Computed values

| Formula | Space group | Method | Effective mass of electrons [m₀] |
|---|---|---|---|
| Rb3Ge2Br5Cl2 | I4/mmm | r2SCAN+rVV10 | 0.23 |
| C14H10N4O4 | P-1 | r2SCAN+rVV10 | 6.10 |
| AgZn2BO4 | I-42m, tetragonal | DFT-r2SCAN | 0.31 |
| C8H4BrNO3 | Pna2_1, orthorhombic | r2SCAN+rVV10 | 2.80 |
| Zr2TiSnO8 | P2, monoclinic | DFT-r2SCAN | 2.50 |
| PbZn4SiTeO10 | Pnma, orthorhombic | DFT-r2SCAN | 0.95 |
| CaBe2(PO4)2 | P2_1/c, monoclinic | DFT-r2SCAN | 0.56 |
| Ba2CaBi2 | Ibam, orthorhombic | r2SCAN+rVV10 | 0.37 |
| KBe2InF8 | C2/m | DFT-r2SCAN | 0.96 |
| AgBe4SbO7 | P6_3mc, hexagonal | DFT-r2SCAN | 0.39 |
| scandium iodate | R-3, rhombohedral | r2SCAN+rVV10 | 1.70 |
| RbTbSnBr6 | P312, trigonal | r2SCAN+rVV10 | 1.70 |
| Ba2Ti3Ta4O18 | P21/c | DFT-r2SCAN | 1.80 |
| Sr2ScTaS6 | P2_1/c, monoclinic | DFT-r2SCAN | 0.46 |
| potassium selenate | Fddd, orthorhombic | DFT-r2SCAN | 0.59 |
| DyHI2 | R3m, rhombohedral | r2SCAN+rVV10 | 0.77 |
| MgMnV(PO4)2F2 | P1, triclinic | r2SCAN+U | 5.10 |
| C8H16BaN4O9S2 | P-1 | r2SCAN+rVV10 | 35.00 |
| PbMgMn2F8 | Cmmm, orthorhombic | r2SCAN+U | 1.00 |
| Rb2Sn2(NH3) | P2_1/c, monoclinic | r2SCAN+rVV10 | 0.40 |
| Tl2USe2S2 | Immm | r2SCAN+rVV10 | 2.00 |
| LiSr3Be3(BO3)3F4 | R3m, rhombohedral | DFT-r2SCAN | 0.57 |
| PrSeF | P4/nmm, tetragonal | DFT-r2SCAN | 0.40 |
| Mn2SnF6 | P-31m | r2SCAN+U | 0.74 |
| RbMnBr2Cl | R-3m, rhombohedral | r2SCAN+U+rVV10 | 3.00 |
| K2ZrGe2O6 | C2/m, monoclinic | DFT-r2SCAN | 0.65 |
| AlPo | P6_3/mmc, hexagonal | r2SCAN+rVV10 | 0.36 |
| C26H22CuN4O10 | P-1, triclinic | r2SCAN+rVV10 | 31.00 |
| C15H12N4O4S | P-1, triclinic | r2SCAN+rVV10 | 47.00 |
| Y6Ge3S14 | P3, trigonal | DFT-r2SCAN | 0.96 |
| LiScNiSn | F-43m, cubic | DFT-r2SCAN | 0.98 |
| cadmium metasilicate | C2/c, monoclinic | DFT-r2SCAN | 0.39 |